formula	case	functional	remark	¹⁷O a_iso [MHz]	smallest-magnitude principal component of the oxygen-17 hyperfine interaction [MHz]	intermediate-magnitude principal value of the ¹⁷O hyperfine tensor [MHz]	principal ¹⁷O hyperfine coupling constant of largest magnitude [MHz]
low-density amorphous InGaZnO4 (5.24 g/cm³)	O atom (neighbours Ga at 1.88 Å (which has 4 O), Zn at 1.92 Å (4 O), Ga at 1.94 Å (4 O), Ga at 2.34 Å (5 O); 2.44 Å from the defect) at an O vacancy holding two H (charge +1; as two H on metals; the missing O was bonded to 2 In and 2 Zn; nearest metals In at 2.0 Å, In at 2.2 Å, Zn at 2.2 Å, Zn at 2.3 Å and Ga at 3.4 Å)	LAK on r2SCAN geometries	a learned potential made the glass; this form is never the stable one in HSE06	-24.4	-9.1	-9.6	-54.5